Calculated properties

[r²SCAN] Ti4TaAl5 (space group P4/mmm, No. 123), under biaxial strain of +1.6% in the (001) plane: volume = 16.4 Å³/atom
[GGA-PBEsol] Mn2Zr2CSn2 (space group I4/mmm): density of states within about 0.2 eV of the Fermi level = 0.611 states/eV per atom, spin polarisation near the Fermi level = 8.94 %, largest spin moment on one atom = 2.702 μB, magnetocrystalline anisotropy per volume (positive for an easy axis) = 0.550 MJ/m³, orbital moment of the most magnetic element = 0.040 μB
[MACE-MPA-0 (machine-learned potential)] ScTlS2 (space group R-3m): formation energy = -1.37 eV/atom
[SOGGA] Cs2CrClBr5 (space group I4mm, No. 107), under biaxial strain of -2.4% in the (001) plane: magnetic moment = 0.24 μB/atom
[HSE06] rhombohedral LaGaO3 (space group R-3c, No. 167), P = 4.5 GPa: change in volume = -2.234 %
[HISS] CuNiO2 (space group Pmmm, No. 47): calculated band gap = 0.00 eV [measured: CuNiO2 (phase not stated): band gap 2.4 eV (sol-gel film on p-Si)]
[HSE06+BSE] NaLaZr2O6 (space group R3), -2.25% uniaxial strain along [1-100], other dimensions held (remark: doubtful): binding energy of the lowest direct exciton = 0.630 eV, energy of the lowest bright exciton = 5.101 eV, refractive index at 589 nm with excitons = 2.176
[r2SCAN+D3(BJ)-ATM] Sc5SeO4 (space group R-3m, No. 166): volume = 12.5 Å³/atom
[GGA-PBEsol] InScTl2Se4 (space group P2/m, No. 10): calculated band gap = 0.00 eV
[r²SCAN] NaZrPO5 (space group C2/c, No. 15), under biaxial strain of +3.6% in the (001) plane (remark: doubtful): extinction coefficient at 193 nm = 0.806
[r²SCAN] Zr3AlC (space group Pm-3m, No. 221), +1% biaxial (001) strain at constant perpendicular cell length: mean distance to the nearest neighbour = 2.459 Å, shortest distance from Zr to its first shell of neighbours = 2.259 Å, longest distance from Zr to its first shell of neighbours = 2.282 Å
[TM] TiCuAg (space group P6/mmm, No. 191) (remark: doubtful: it includes the strain energy of another functional's geometry): formation energy = 0.07 eV/atom
[rigid-ion Morse (force field)] MgZnO2 (space group Pna21): volume = 11.9 Å³/atom
[HSE06] CoPdHf3Si4 (space group Cm): formation energy = -0.73 eV/atom
[rSCAN] Ga6AlSb6As (space group R3m), at 2 GPa: density of states within about 0.4 eV of the Fermi level = 0.044 states/eV per atom
[LDA] K5PtCuO2 (space group P4/mmm, No. 123) (remark: doubtful: it includes the strain energy of another functional's geometry): formation energy = -0.65 eV/atom
[HSE06] ZrRhAs (space group P4/nmm, No. 129): formation energy = -0.62 eV/atom
[SevenNet-l3i5 (machine-learned potential)] CoNi4 (space group R-3m, No. 166): bulk modulus = 225 GPa
[GGA-PBEsol] Fe3PtPdNi7 (space group Fmmm, No. 69): formation energy = -0.09 eV/atom
[HSE06] CoNi5 (space group P4/mmm), +1% biaxial strain in the (001) plane: calculated band gap = 0.00 eV
[PET-MAD-S 1.6 (machine-learned potential)] Pd5ZnBi (space group P4/mmm): volume = 17.1 Å³/atom
[LDA] In5GaN3As3 (space group Cm, No. 8): density of states within about 0.4 eV of the Fermi level = 0.145 states/eV per atom
[PET-OMat-S (machine-learned potential)] CoCuAl2 (space group Cmme, No. 67): shear modulus (Hill average) = 75.18 GPa, Young's modulus (Hill average) = 191.9 GPa, Poisson's ratio (Hill average) = 0.276, longitudinal speed of sound in a polycrystal = 6.445 km/s, transverse speed of sound in a polycrystal = 3.585 km/s, elastic Debye temperature = 511.9 K
[rev-vdW-DF2] In6Te2Se3S (space group P3m1, No. 156): lowest optical phonon at the zone centre (negative if imaginary) = 16.87 cm⁻¹